La-Y-Co compound La3YCo4 [Imm2, No. 44] / r²SCAN / formation energy from the elements -0.1 eV atom⁻¹